gadolinium-doped tetragonal ZrO2 (space group P42/nmc) with Gd on 6.25% of its cation sites and compensating vacancies on 1.56% of its O sites, on a (001) polar-phase template at +1% epitaxial strain, in its own energetically favored orientation, one Zr30Gd2O63 quasirandom configuration | r2SCAN+rVV10 (remark: not checked against measurements) | mean optical permittivity: 4.99
polar o-ZrO2 with 6.25% of the cations replaced by Cd and 3.12% of the O sites left vacant as compensation, fully relaxed, single Zr30Cd2O62 SQS | HSE06 (remark: not checked against measurements) | mean optical permittivity: 4.61
tetragonal (P42/nmc) HfO2 with Pr on 6.25% of the cation sites and compensating vacancies on 1.56% of the O sites, stress-free, one quasi-random Hf30Pr2O63 cell | LDA (remark: not checked against measurements; the tetragonal cell is distorted, and is tetragonal only on average; the cell is held, and may deform if free) | mean optical permittivity: 5.13
t-phase ZrO2 (space group P42/nmc) with 12.5 cation% Y and 6.25 cation% W, fully relaxed, single Zr26Y4W2O64 SQS | r2SCAN (remark: not checked against measurements; the tetragonal cell is distorted, and is tetragonal only on average) | mean optical permittivity: 4.99
P21/c monoclinic phase of HfO2 with Si dopants occupying 12.5% of cation sites, fully relaxed, single Hf28Si4O64 SQS | r2SCAN (remark: not checked against measurements; the monoclinic phase is strongly distorted) | mean optical permittivity: 4.39
tetragonal (P42/nmc) Hf0.5Zr0.5O2 with Sr on 3.12% of the cation sites and compensating vacancies on 1.56% of the O sites, clamped to the polar phase's (111) plane at -3% biaxial strain, in its own lowest orientation, one quasi-random Zr16Hf15SrO63 cell | r2SCAN+rVV10 (remark: not checked against measurements; the tetragonal cell is distorted, and is tetragonal only on average) | mean optical permittivity: 4.75
Al,Y-codoped polar orthorhombic (Pca2_1) ZrO2 with Al on 6.25% and Y on 6.25% of the cation sites and compensating vacancies on 3.12% of the O sites, fully relaxed, single Zr28Al2Y2O62 SQS | PBEsol (remark: not checked against measurements; a more distorted form of the stress-free polar phase is lower) | mean optical permittivity: 5.26
monoclinic (P21/c) Hf0.5Zr0.5O2 with Dy on 18.8% of the cation sites and compensating vacancies on 4.69% of the O sites, stress-free, one quasi-random Hf13Zr13Dy6O61 cell | HSE06 (remark: not checked against measurements) | mean optical permittivity: 4.21
Gd,Ti-codoped polar orthorhombic (Pca2_1) ZrO2 with Gd on 6.25% and Ti on 3.12% of the cation sites and compensating vacancies on 1.56% of the O sites, fully relaxed, single Zr29Gd2TiO63 SQS | r2SCAN (remark: not checked against measurements) | mean optical permittivity: 5.00
Al,Ga-codoped polar orthorhombic (Pca2_1) ZrO2 with Al on 6.25% and Ga on 6.25% of the cation sites and compensating vacancies on 3.12% of the O sites, fully relaxed, single Zr28Al2Ga2O62 SQS | r2SCAN (remark: not checked against measurements; the polar phase is strongly distorted) | mean optical permittivity: 4.79
tetragonal (P42/nmc) HfO2 with uncompensated vacancies on 3.12% of the O sites, clamped to the polar phase's (001) plane at 0% biaxial strain, in its own lowest orientation, Hf32O62 cell | PBEsol (remark: not checked against measurements; the tetragonal cell is distorted, and is tetragonal only on average) | mean optical permittivity: 5.63
monoclinic (P21/c) HfO2 with La on 6.25% of the cation sites, Al on 6.25% of the cation sites and compensating vacancies on 3.12% of the O sites, stress-free, one quasi-random Hf28La2Al2O62 cell | LDA (remark: not checked against measurements) | mean optical permittivity: 4.87
tetragonal (P42/nmc) ZrO2 with N on 3.12% of the anion sites and compensating vacancies on 1.56% of the O sites, clamped to the polar phase's (001) plane at -2% biaxial strain, in its own lowest orientation, Zr32O61N2 cell | LDA (remark: not checked against measurements) | mean optical permittivity: 5.72
polar orthorhombic (Pca21) Hf0.75Zr0.25O2 with Al on 12.5% of the cation sites and compensating vacancies on 3.12% of the O sites, stress-free, one quasi-random Hf21Zr7Al4O62 cell | PBEsol (remark: not checked against measurements) | mean optical permittivity: 4.96
beryllium-doped tetragonal Hf0.5Zr0.5O2 (space group P42/nmc) with Be on 3.12% of its cation sites and compensating vacancies on 1.56% of its O sites, on a (111) polar-phase template at +2% epitaxial strain, in its own energetically favored orientation, one Zr16Hf15BeO63 quasirandom configuration | PBEsol (remark: not checked against measurements; the tetragonal cell is distorted, and is tetragonal only on average) | mean optical permittivity: 5.22
monoclinic ZrO2, space group P21/c, doped with nickel (9.38% of cation sites) and containing 4.69% compensating oxygen vacancies, fully relaxed, single Zr29Ni3O61 SQS | PBEsol (remark: not checked against measurements; the gap is narrow, which makes responses unsure) | mean optical permittivity: 5.39